- gas-phase dissociative electron attachment e⁻ + AlMePh → AlMe + Ph⁻: CCSD(T)//ωB97X-D3(BJ) (remark: not checked against measurements) thermochemical onset at 0 K 1.20 eV
- dissociative electron ionisation of an isolated SiHFCl$_{2}$ molecule into SiHFCl⁺, atomic chlorine and 2 outgoing electrons: r²SCAN-D4//ωB97X-D3(BJ) (remark: not checked against measurements) thermochemical onset at 0 K 12.94 eV
- gas-phase dipolar dissociation e⁻ + InH$_{3}$(OH$_{2}$) → InH$_{3}$⁻ + H$_{2}$O⁺ + e⁻: PBE0-D3(BJ)//ωB97X-D3(BJ) (remark: not checked against measurements) thermochemical onset at 0 K 12.23 eV
- gas-phase dissociative ionization e⁻ + AlMe(OtBu) → Al(OtBu) + CH3⁺ + 2 e⁻: ωB97M-V//ωB97X-D3(BJ) (remark: not checked against measurements) thermochemical onset at 0 K 10.97 eV
- gas-phase ion-pair formation e⁻ + PdCl2(PMe3) → PdCl(PMe3)⁺ + Cl⁻ + e⁻: ωB97M-V//ωB97X-D3(BJ) (remark: not checked against measurements) thermochemical onset at 0 K 6.85 eV
- electron-impact ion-pair formation from gas-phase MoCl$_{5}$(NH$_{2}$) giving MoCl$_{4}$(NH$_{2}$)⁺ and Cl⁻: PBE0-D3(BJ)//ωB97X-D3(BJ) (remark: not checked against measurements) thermochemical onset at 0 K 6.54 eV
- gas-phase electron-impact dissociative ionization FeBr$_{2}$(CO)$_{4}$ + e⁻ → CO⁺ + FeBr$_{2}$(CO)$_{3}$ + 2e⁻: r²SCAN-D4//ωB97X-D3(BJ) (remark: not checked against measurements; a ground state's spin is unsure) thermochemical onset at 0 K 15.73 eV
- gas-phase dissociative electron attachment e⁻ + InCl(NMe2) → InCl + NMe2⁻: r²SCAN-D4//ωB97X-D3(BJ) (remark: not checked against measurements) thermochemical onset at 0 K 0.13 eV
- gas-phase dissociative electron attachment e⁻ + SiF2(SMe) → SiF2⁻ + SMe: CCSD(T)//ωB97X-D3(BJ) (remark: not checked against measurements) thermochemical onset at 0 K 1.35 eV
- the gas-phase dissociative electron attachment e⁻ + TaCl4(NHMe) → TaCl3(NHMe)⁻ + Cl: PBE0-D3(BJ)//ωB97X-D3(BJ) (remark: not checked against measurements; a ground state's spin is unsure) thermochemical onset at 0 K 2.73 eV
- gas-phase dissociative ionization e⁻ + SiMe3(CF3) → SiMe2(CF3)⁺ + CH3 + 2 e⁻: PBE0-D3(BJ)//ωB97X-D3(BJ) (remark: not checked against measurements) thermochemical onset at 0 K 11.13 eV
- gas-phase DEA reaction WO$_{2}$(NH$_{2}$)$_{2}$ + e⁻ → WO(NH$_{2}$)$_{2}$⁻ + O: B2GP-PLYP-D3(BJ)//ωB97X-D3(BJ) (remark: not checked against measurements) thermochemical onset at 0 K 6.82 eV
- the gas-phase dissociative electron attachment e⁻ + RuH2Cl → RuH2⁻ + Cl: CCSD(T)//ωB97X-D3(BJ) (remark: not checked against measurements; a species has a lower, rearranged form) thermochemical onset at 0 K 2.33 eV
- dissociative electron ionisation of an isolated Ru(O)H$_{2}$ molecule into Ru(O)H⁺, atomic hydrogen and 2 outgoing electrons: r²SCAN-D4//ωB97X-D3(BJ) (remark: not checked against measurements; a ground state's spin is unsure) thermochemical onset at 0 K 12.06 eV
- gas-phase electron-impact dissociative ionization Si(SiCl$_{3}$)Cl + e⁻ → Cl⁺ + Si(SiCl$_{3}$) + 2e⁻: B2GP-PLYP-D3(BJ)//ωB97X-D3(BJ) (remark: not checked against measurements) thermochemical onset at 0 K 17.06 eV
- gas-phase dissociative ionization e⁻ + CoH(chd) → CoH⁺ + chd + 2 e⁻, chd: 1,3-cyclohexadiene: B2GP-PLYP-D3(BJ)//ωB97X-D3(BJ) (remark: not checked against measurements; spin-contaminated) thermochemical onset at 0 K 9.33 eV
- gas-phase dissociative ionization e⁻ + Ta(OEt)3 → Ta(OEt)2 + OEt⁺ (rearranged) + 2 e⁻: PBE0-D3(BJ)//ωB97X-D3(BJ) (remark: not checked against measurements; a ground state's spin is unsure) thermochemical onset at 0 K 11.13 eV
- the gas-phase dissociative ionization e⁻ + As(NMe2)3 → As(NMe2)2⁺ + NMe2 + 2 e⁻: ωB97M-V//ωB97X-D3(BJ) (remark: not checked against measurements) thermochemical onset at 0 K 8.29 eV
- gas-phase dissociative ionization e⁻ + Mo(PhEt)(CO)2 → Mo(CO)2⁺ + PhEt + 2 e⁻, PhEt: ethylbenzene: B2GP-PLYP-D3(BJ)//ωB97X-D3(BJ) (remark: not checked against measurements) thermochemical onset at 0 K 10.55 eV
- gas-phase dissociative electron attachment e⁻ + P(tBu) → P⁻ + tBu: PBE0-D3(BJ)//ωB97X-D3(BJ) (remark: not checked against measurements) thermochemical onset at 0 K 1.63 eV
- gas-phase ion-pair formation e⁻ + (CH2SiH2)2 → C2H7Si2⁺ (SMILES [CH]1[SiH2]C[SiH2]1) (rearranged) + H⁻ + e⁻, parent molecule: 1,3-disilacyclobutane: B2GP-PLYP-D3(BJ)//ωB97X-D3(BJ) (remark: not checked against measurements) thermochemical onset at 0 K 10.08 eV
- gas-phase electron-impact dissociative ionization SnOBr + e⁻ → Br⁺ + SnO + 2e⁻: PBE0-D3(BJ)//ωB97X-D3(BJ) (remark: not checked against measurements) thermochemical onset at 0 K 13.35 eV
- the gas-phase dissociative electron attachment e⁻ + SnCl2(OMe) → SnCl2⁻ + OCH3: ωB97M-V//ωB97X-D3(BJ) (remark: not checked against measurements) thermochemical onset at 0 K -0.34 eV
- the gas-phase dissociative electron attachment e⁻ + Ir(O)H → IrH⁻ + O: ωB97M-V//ωB97X-D3(BJ) (remark: not checked against measurements) thermochemical onset at 0 K 3.35 eV
- the gas-phase dissociative electron attachment e⁻ + GaCl2(NEt2) → GaCl(NEt2) + Cl⁻: r²SCAN-D4//ωB97X-D3(BJ) (remark: not checked against measurements) thermochemical onset at 0 K 0.70 eV
- the gas-phase dissociative ionization e⁻ + AlCl3(OH2) → AlCl2(OH2) + Cl⁺ + 2 e⁻: B2GP-PLYP-D3(BJ)//ωB97X-D3(BJ) (remark: not checked against measurements) thermochemical onset at 0 K 18.09 eV
- dissociative electron ionisation of an isolated GeClI molecule into GeCl⁺, atomic iodine and 2 outgoing electrons: CCSD(T)//ωB97X-D3(BJ) (remark: not checked against measurements) thermochemical onset at 0 K 10.06 eV
- gas-phase electron-impact dissociative ionization YCl$_{3}$(CO) + e⁻ → CO⁺ + YCl$_{3}$ + 2e⁻: PBE0-D3(BJ)//ωB97X-D3(BJ) (remark: not checked against measurements) thermochemical onset at 0 K 14.60 eV
- gas-phase dissociative ionization e⁻ + Co(NMe2) → Co⁺ + NMe2 + 2 e⁻: CCSD(T)//ωB97X-D3(BJ) (remark: not checked against measurements; a ground state's spin is unsure) thermochemical onset at 0 K 10.02 eV
- OH⁻ formation via Ni atom loss upon electron attachment to gas-phase Ni(OH): CCSD(T)//ωB97X-D3(BJ) (remark: not checked against measurements; spin-contaminated) thermochemical onset at 0 K 1.67 eV
- gas-phase dissociative electron attachment e⁻ + GeMe3(NEt2) → GeMe2(NEt2)⁻ + CH3: PBE0-D3(BJ)//ωB97X-D3(BJ) (remark: not checked against measurements) thermochemical onset at 0 K 1.96 eV
- gas-phase dissociative electron attachment e⁻ + B(OMe)2 → B(OMe) + OCH3⁻: ωB97M-V//ωB97X-D3(BJ) (remark: not checked against measurements) thermochemical onset at 0 K 1.98 eV